First-principles data

compound & space group & case & observed & method & remark & result \\
\hline
CrGe4 & Im-3m, #229 & - & - & LAK & - & mean density of states in a window of roughly ±0.2 eV centred on EF 0.471 states/eV per atom; spin polarization near the Fermi level 32.09 %; largest on-site spin moment 2.464 μB \\
HfWCu4 & F-43m, #216 & - & - & HSE03 & - & calculated Eg 0.00 eV \\
KRb3In4Pb2Sn2 & I4mm, #107 & - & - & HSE06 hybrid DFT & doubtful & mean density of states in a window of roughly ±0.4 eV centred on EF 0.208 states/eV per atom \\
MgTi5 & P-6m2, #187 & at 10 GPa & - & PET-OMAD-S (machine-learned potential) & - & lowest zone-center optical phonon frequency (negative if imaginary) 48.57 cm^-1 \\
P2Sb2S3 & R-3m & - & - & HSE06+D3(BJ) & - & mean density of states in a window of roughly ±0.2 eV centred on EF 0.165 states/eV per atom \\
Sr2CdBi2 & Cmc2_1, #36 & on the lattice of Sr2CdSb2 & - & r2SCAN meta-GGA & - & lowest zone-center optical phonon frequency (negative if imaginary) 42.15 cm^-1 \\
PdNiGe & P4/nmm, #129 & +0.5% uniaxial strain along [110] & - & DFT (PBEsol) & - & calculated Eg 0.00 eV \\
rock-salt calcium monoselenide & Fm-3m, #225 & - & smallest direct gap 4.9 eV (NaCl type, single crystal, 2 K, direct gap at X point) & DFT-LDA & - & calculated Eg (direct) 2.704 eV \\
Zr3VCN & Imm2 & - & - & DFT-LDA & - & mean atomic volume 14.8 Å^3/atom \\
zinc tin antimonide & R3m, #160 & - & - & DFT (PBEsol) & without LO-TO splitting & top zone-centre optical mode 206 cm^-1 \\
CoPt8 & I4/mmm, #139 & at 10 GPa & - & HSE06 hybrid DFT & - & mean density of states in a window of roughly ±0.2 eV centred on EF 0.599 states/eV per atom; spin polarization near the Fermi level 2.27 %; largest on-site spin moment 2.493 μB \\
SrNi2Zn3 & P6/mmm, #191 & - & - & HSE06 hybrid DFT & - & calculated Eg 0.00 eV \\
HfZrMoNi & P4mm, #99 & - & - & DFT (PBEsol) & - & mean atomic volume 16.8 Å^3/atom \\
MgAgCl3 & R-3 & +3% biaxial strain in the (0001) plane & - & r2SCAN+D3(BJ)-ATM & doubtful: the cell's symmetry or starting geometry may have kept it from a lower structure & lowest zone-center optical phonon frequency (negative if imaginary) 13.49 cm^-1; orientationally averaged electronic relative permittivity εr,∞ 3.286 \\
Hf3PtSe8 & P-3m1 & - & - & HSE06+D3(BJ) & - & calculated Eg (direct) 1.484 eV; polycrystalline shear modulus in the Voigt-Reuss-Hill approximation 33.86 GPa; VRH Young's modulus 82.12 GPa; second-order elastic constant C11 144.7 GPa; second-order elastic constant C12 31.40 GPa; second-order elastic constant C13 16.89 GPa \\
Cs2Li2ZrSe4 & C222 & - & - & r2SCAN meta-GGA & - & orientationally averaged electronic relative permittivity εr,∞ 3.820; static refractive index n(0) averaged over directions 1.954 \\
Cs2TaOBrCl4 & I4mm, #107 & - & - & r2SCAN+D3(BJ)-ATM & - & mean atomic volume 30.7 Å^3/atom \\
Na2AgInSe2 & P-6m2, #187 & - & - & PET-OMat-S (machine-learned potential) & - & mean atomic volume 24.4 Å^3/atom \\
Mg4ZnO5 & Immm, #71 & -1% biaxial strain in the (010) plane & - & r2SCAN meta-GGA & - & E(ε) − E(0) 2.185 meV/atom; half-trace of the in-plane stress tensor (compression negative) -3.605 GPa \\
BaCu4As2 & Cmmm, #65 & +2.4% biaxial strain in the (100) plane, other dimensions held & - & HSE06 hybrid DFT & - & calculated Eg 0.00 eV \\
titanium disulphide & R-3m, #166 & on the lattice of HfS2 & - & r2SCAN+D3(BJ) & - & mean distance to the closest neighbouring atom 2.476 Å; avg. NN distance at the Ti site (6 neighbors) 2.476 Å \\
Ca2EuLa3Zn3In3 & Imm2, #44 & - & - & r2SCAN meta-GGA & - & formation energy from the elements -0.47 eV atom⁻¹ \\
AgHg2InSe4 & I-42m, #121 & - & - & DFT (PBEsol) & - & polycrystalline shear modulus in the Voigt-Reuss-Hill approximation 14.42 GPa; VRH Young's modulus 39.65 GPa; second-order elastic constant C11 63.58 GPa; second-order elastic constant C12 47.67 GPa; second-order elastic constant C13 47.43 GPa; second-order elastic constant C33 62.92 GPa \\
VSnS2Se2 & P-3m1, #164 & - & - & r2SCAN+D3(BJ) & - & second-order elastic constant C13 12.00 GPa; second-order elastic constant C33 34.21 GPa; second-order elastic constant C44 7.23 GPa; largest on-site spin moment 1.370 μB; VRH Poisson's ratio 0.363 \\
In6PAs3Sb2 & P3m1, #156 & - & - & HSE06 hybrid DFT & - & calculated Eg 0.00 eV \\
Sc2YAl2N5 & R3m, #160 & +3% biaxial strain in the (0001) plane, other dimensions held & - & HSE06 hybrid DFT & - & mean distance to the closest neighbouring atom 2.227 Å; shortest center-to-vertex distance in the Al coordination polyhedron 2.163 Å; largest Al–ligand distance in the first coordination shell 2.189 Å \\
TlNaCdO2 & C2/m & - & - & B3LYP & without LO-TO splitting & top zone-centre optical mode 489 cm^-1 \\
Ag2CdSnSe4 & I-42m & - & - & DFT (PBEsol) & - & mean atomic volume 27.2 Å^3/atom \\
NbMo5 & Cmmm, #65 & - & - & PET-OMAD-S (machine-learned potential) & - & polycrystalline shear modulus in the Voigt-Reuss-Hill approximation 84.75 GPa; VRH Young's modulus 227.7 GPa; VRH Poisson's ratio 0.343; vL (polycrystal) 5.921 km/s; speed of sound (shear waves, polycrystal) 2.893 km/s; θD^el 386.8 K \\
Cu3Au-type HfPt3 & - & -2.25% biaxial strain in the (001) plane & - & HSE06 hybrid DFT & without LO-TO splitting & top zone-centre optical mode 183 cm^-1 \\
Ca4SeS2Te & Pmmm & - & - & r2SCAN meta-GGA & - & calculated Eg 2.26 eV \\
Gd3RbTl2S6 & C2/m, #12 & - & - & HSE06 hybrid DFT & - & mean atomic volume 27.4 Å^3/atom \\